| Crystal | Symmetry | System | Theory | Remark | Activation energy for Sc-vacancy-mediated diffusion at equilibrium under Sc-rich conditions, referenced to the most stable site [eV] | Activation energy for Sc-vacancy-mediated diffusion at equilibrium under Al-rich conditions, referenced to the most stable site [eV] |
|---|---|---|---|---|---|---|
| ScAl | Pm-3m | dissolved Ir, rich limits set by the pure elements or spontaneous vacancies, ignoring other compounds | PBEsol on r²SCAN geometries | the same calculation in r2SCAN missed its lab check; may not be converged with the cell's size; this route is in doubt | 4.47 | 1.67 |